compound & space group & functional & result \\
\hline
ScRhCuZn & F-43m & r2SCAN & unscreened plasma energy of free electrons 5.77 eV; lowest plasmon 13.37 eV; plasmonic quality −ε1/ε2 at 633 nm 0.24; sunlight absorbed by an opaque piece 37 %; daylight through a 10 nm film 39 %; mean interband ε2 from 800 to 2500 nm 34 \\
Ti8NiPd3 & P4/mmm & r2SCAN & unscreened plasma energy of free electrons 4.17 eV; least unscreened plasma energy over polarisations 3.17 eV; lowest plasmon 11.23 eV; plasmonic quality −ε1/ε2 at 633 nm 0.19; sunlight absorbed by an opaque piece 39 %; daylight through a 10 nm film 19 % \\
Pd3Ag2Se2 & C2/m & r2SCAN & unscreened plasma energy of free electrons 3.14 eV; least unscreened plasma energy over polarisations 2.43 eV; lowest plasmon 12.64 eV; plasmonic quality −ε1/ε2 at 633 nm 0.14; sunlight absorbed by an opaque piece 47 %; daylight through a 10 nm film 37 % \\
CaLaSn6 & P4/mmm & r2SCAN & unscreened plasma energy of free electrons 6.17 eV; least unscreened plasma energy over polarisations 6.02 eV; lowest plasmon 13.34 eV; plasmonic quality −ε1/ε2 at 633 nm 1.1; sunlight absorbed by an opaque piece 22 %; daylight through a 10 nm film 20 % \\
ScMnPdPt & F-43m & r2SCAN & unscreened plasma energy of free electrons 6.04 eV; lowest plasmon 11.35 eV; plasmonic quality −ε1/ε2 at 633 nm 0.55; sunlight absorbed by an opaque piece 36 %; daylight through a 10 nm film 49 %; mean interband ε2 from 800 to 2500 nm 31 \\
Ti5Ge2Bi & I4/mcm & r2SCAN & unscreened plasma energy of free electrons 2.35 eV; lowest plasmon 17.86 eV; sunlight absorbed by an opaque piece 49 %; daylight through a 10 nm film 28 %; width of hyperbolic range 0.00 eV; mean interband ε2 from 800 to 2500 nm 28 \\
Mg2Zn3Al2 & C2/m & r2SCAN & unscreened plasma energy of free electrons 8.62 eV; least unscreened plasma energy over polarisations 7.77 eV; lowest plasmon 13.07 eV; plasmonic quality −ε1/ε2 at 633 nm 0.90; sunlight absorbed by an opaque piece 14 %; daylight through a 10 nm film 10 % \\
MgPd3Al6 & P21/m & r2SCAN & unscreened plasma energy of free electrons 4.36 eV; least unscreened plasma energy over polarisations 2.95 eV; lowest plasmon 16.12 eV; plasmonic quality −ε1/ε2 at 633 nm 0.08; sunlight absorbed by an opaque piece 38 %; daylight through a 10 nm film 21 % \\
CaLaInGa & F-43m & r2SCAN & unscreened plasma energy of free electrons 4.79 eV; lowest plasmon 10.64 eV; plasmonic quality −ε1/ε2 at 633 nm 0.07; sunlight absorbed by an opaque piece 38 %; daylight through a 10 nm film 17 %; mean interband ε2 from 800 to 2500 nm 19 \\
MgRh2Sn4 & R-3m & r2SCAN & unscreened plasma energy of free electrons 5.29 eV; least unscreened plasma energy over polarisations 3.10 eV; lowest plasmon 14.52 eV; plasmonic quality −ε1/ε2 at 633 nm 0.38; sunlight absorbed by an opaque piece 38 %; daylight through a 10 nm film 37 % \\
La3Pd2Cu & P4/mmm & r2SCAN & unscreened plasma energy of free electrons 4.29 eV; least unscreened plasma energy over polarisations 3.77 eV; lowest plasmon 10.72 eV; sunlight absorbed by an opaque piece 44 %; daylight through a 10 nm film 27 %; width of hyperbolic range 0.00 eV \\
TaCo3 & I4/mmm & r2SCAN & unscreened plasma energy of free electrons 3.36 eV; least unscreened plasma energy over polarisations 3.17 eV; lowest plasmon 17.01 eV; sunlight absorbed by an opaque piece 41 %; daylight through a 10 nm film 12 %; width of hyperbolic range 0.00 eV \\